formula & symmetry & theory & remark & formation energy referenced to the F4̄3m phases of ScN and InN [meV/atom] \\
\hline
ordered Sc₀.₇₅In₀.₂₅N & P4̄3m & DFT-PBEsol & doubtful: it includes the strain energy of another functional's geometry & 0.790 \\
ordered Sc₀.₅In₀.₅N & P4̄m2 & PBE+D2 & doubtful: it includes the strain energy of another functional's geometry & 18.01 \\